When monoclinic Zr2Nb4Ge3C3 (C2/c, #15) is calculated with r2SCAN, the intraband plasma frequency is 3.74 eV, the √⟨v_F²⟩ is 4.05 ×10⁵ m/s, the product of resistivity and mean free path is 16.3 ×10⁻¹⁶ Ω m², the minimum plasma frequency is 2.53 eV, the highest plasma frequency ωp in any direction is 4.29 eV and the ρλ product along the best axis is 12.7 ×10⁻¹⁶ Ω m².